At the DFT (PBEsol) level, monoclinic ordered SnS<sub>0.4</sub>Te<sub>0.6</sub> [Cm, no. 8] shows a lowest optical phonon at the zone centre (negative if imaginary) of 15.14 cm⁻¹.
According to MACE-MPA-0 (machine-learned potential), tetragonal CuInSiTe<sub>4</sub> [I-4, no. 82] has a lowest optical phonon at the zone centre (negative if imaginary) of 52.05 cm⁻¹.
According to MACE-MPA-0 (machine-learned potential), monoclinic Zr<sub>6</sub>ScGa<sub>2</sub>P<sub>3</sub> [C2/m, no. 12] has a lowest optical phonon at the zone centre (negative if imaginary) of 65.45 cm⁻¹.
According to DFT (PBEsol), cubic MgScCu<sub>2</sub> [Fm-3m, no. 225] (+1% biaxial strain in the (111) plane) has a lowest optical phonon at the zone centre (negative if imaginary) of 91.87 cm⁻¹.
According to DFT (PBEsol), orthorhombic Ti<sub>4</sub>Ta<sub>4</sub>SiGe<sub>3</sub> [Amm2, no. 38] has a lowest optical phonon at the zone centre (negative if imaginary) of -47.17 cm⁻¹.
At the MACE-MPA-0 (machine-learned potential) level, tetragonal W<sub>2</sub>SO<sub>5</sub> [P4mm, no. 99] (+1% biaxial strain in the (110) plane) (remark: doubtful: it relaxed to a cell whose proportions differ from the given one's by over 8%) shows a lowest optical phonon at the zone centre (negative if imaginary) of -42.14 cm⁻¹.
According to r2SCAN meta-GGA, hexagonal SrAlSn [P-6m2, no. 187] has a lowest optical phonon at the zone centre (negative if imaginary) of -28.91 cm⁻¹.
According to PET-MAD-S 1.6 (machine-learned potential), hexagonal diamond Si (+1% uniaxial strain along [0001], other dimensions held) has a lowest optical phonon at the zone centre (negative if imaginary) of 122.4 cm⁻¹.
According to DFT (PBEsol), trigonal Cd<sub>2</sub>HgS<sub>3</sub> [P3m1, no. 156] has a lowest optical phonon at the zone centre (negative if imaginary) of 27.22 cm⁻¹, a mean lattice thermal conductivity at 300 K of 3.023 W/(m K), a lattice thermal conductivity across the c axis at 300 K of 3.456 W/(m K), a lattice thermal conductivity along the c axis at 300 K of 2.157 W/(m K) and a mean lattice thermal conductivity at 300 K with a single isotope of each element of 3.086 W/(m K).
According to PET-MAD-S 1.6 (machine-learned potential), hexagonal CsNbS<sub>2</sub> [P-6m2, no. 187] has a lowest optical phonon at the zone centre (negative if imaginary) of 70.25 cm⁻¹.
According to r2SCAN meta-GGA, rhombohedral TlPF<sub>6</sub> [R-3m, no. 166] (+1.6% biaxial strain in the (0001) plane) has a lowest optical phonon at the zone centre (negative if imaginary) of -32.91 cm⁻¹, a mean electronic relative permittivity of 2.189, a long-wavelength refractive index (mean over directions) of 1.480 and a birefringence (extraordinary less ordinary index) of 0.036.
At the HSE06 hybrid DFT level, orthorhombic Ca<sub>2</sub>CuO<sub>3</sub> [Immm, no. 71] (-1% uniaxial strain along [100]) shows a lowest optical phonon at the zone centre (negative if imaginary) of 161.7 cm⁻¹.
According to DFT (PBEsol), hexagonal HfTiCSb [P6<sub>3</sub>mc, no. 186] has a lowest optical phonon at the zone centre (negative if imaginary) of 68.06 cm⁻¹, a resistivity from phonons at 300 K (in the basal plane) of 18.98 μΩ cm, a resistivity from phonons at 300 K (along c) of 37.24 μΩ cm, an electron-phonon coupling constant λ of 0.511 and an electrons' mean free path at 300 K of 5.130 nm.
According to HSE06 hybrid DFT, Ti5Mo [Cmmm] has a lowest optical phonon at the zone centre (negative if imaginary) of 104.4 cm⁻¹.
According to r2SCAN meta-GGA, rhombohedral Ba<sub>3</sub>NiO<sub>4</sub> [R-3c, no. 167] has a lowest optical phonon at the zone centre (negative if imaginary) of -379.6 cm⁻¹.
According to HSEsol, hexagonal PtB [P6<sub>3</sub>/mmc, no. 194] has a lowest optical phonon at the zone centre (negative if imaginary) of 96.61 cm⁻¹.
According to MACE-MPA-0 (machine-learned potential), Ba4O3 [P-43m] (+2.4% biaxial strain in the (111) plane) has a lowest optical phonon at the zone centre (negative if imaginary) of 67.48 cm⁻¹.
According to SevenNet-l3i5 (machine-learned potential), tetragonal MgBeSi<sub>2</sub>As<sub>4</sub> [I-4, no. 82] has a lowest optical phonon at the zone centre (negative if imaginary) of 79.62 cm⁻¹.
According to HSE06 hybrid DFT, tetragonal V<sub>4</sub>GaGe [P4/mmm, no. 123] (-1% biaxial strain in the (001) plane) has a lowest optical phonon at the zone centre (negative if imaginary) of 139.6 cm⁻¹.
According to HSE06 hybrid DFT, orthorhombic Ga<sub>2</sub>Al<sub>2</sub>BN<sub>5</sub> [Imm2, no. 44] has a lowest optical phonon at the zone centre (negative if imaginary) of 127.2 cm⁻¹.
According to HSE06 hybrid DFT, gamma-Ni<sub>2</sub>SiO<sub>4</sub> (+1.6% biaxial strain in the (110) plane) has a lowest optical phonon at the zone centre (negative if imaginary) of 156.3 cm⁻¹.
At the PET-MAD-S 1.6 (machine-learned potential) level, rhombohedral BiAlF<sub>6</sub> [R-3, no. 148] (at 4 GPa) shows a lowest optical phonon at the zone centre (negative if imaginary) of 99.20 cm⁻¹.
At the Stillinger-Weber (force field) level, Hg5S4Se [Cm] shows a lowest optical phonon at the zone centre (negative if imaginary) of 53.04 cm⁻¹.
At the HISS level, La2AuGe [Amm2] shows a lowest optical phonon at the zone centre (negative if imaginary) of 74.45 cm⁻¹.
According to rVV10, trigonal ordered WS<sub>0.5</sub>Te<sub>1.5</sub> [P-3m1, no. 164] has a lowest optical phonon at the zone centre (negative if imaginary) of 13.24 cm⁻¹.
According to DFT (PBEsol), trigonal Ga<sub>3</sub>P<sub>2</sub>N [P3m1, no. 156] has a lowest optical phonon at the zone centre (negative if imaginary) of 70.11 cm⁻¹.
According to r2SCAN meta-GGA, monoclinic Cs<sub>3</sub>KAu<sub>2</sub>AsP [Pm, no. 6] (+1% biaxial strain in the (001) plane) has a lowest optical phonon at the zone centre (negative if imaginary) of 30.12 cm⁻¹.
At the DFT (PBEsol) level, rhombohedral SrRuCdH<sub>6</sub> [R3m, no. 160] shows a lowest optical phonon at the zone centre (negative if imaginary) of 90.06 cm⁻¹.
According to PBEsol0, rhombohedral BiFeO<sub>3</sub> (-1% biaxial strain in the (0001) plane) has a lowest optical phonon at the zone centre (negative if imaginary) of 85.94 cm⁻¹.
According to PET-OMat-S (machine-learned potential), tetragonal LaCoP [I4<sub>1</sub>md, no. 109] (-1.6% biaxial strain in the (001) plane) has a lowest optical phonon at the zone centre (negative if imaginary) of 91.22 cm⁻¹.
At the PET-OMat-S (machine-learned potential) level, W2Mo2Al3Pt [Cmm2] shows a lowest optical phonon at the zone centre (negative if imaginary) of -62.89 cm⁻¹.
At the HSE06 hybrid DFT level, In3Al3N2As4 [P3m1] shows a lowest optical phonon at the zone centre (negative if imaginary) of -65.78 cm⁻¹.